{"formula": "gaseous MnCl(CO)3⁺", "case": "sextet, cation of: tricarbonylchloromanganese", "xc": "ωB97X-D3(BJ)", "Hirshfeld charge of the manganese atom [e]": 0.44, "Hirshfeld charge of the chlorine atom [e]": -0.21, "Hirshfeld partial charge on each coordinated CO [e]": 0.26, "Mn Hirshfeld spin population": 4.54, "Cl Hirshfeld spin population": 0.22, "Hirshfeld-integrated spin density on each CO fragment": 0.08}
{"formula": "gaseous MnI(CO)4", "case": "name: tetracarbonyliodomanganese", "xc": "ωB97X-D3(BJ)", "Hirshfeld charge of the manganese atom [e]": 0.00, "Hirshfeld charge of the iodine atom [e]": -0.15, "lowest carbonyl ligand Hirshfeld charge q(CO) [e]": 0.02, "maximum Hirshfeld partial charge among the CO ligands [e]": 0.06}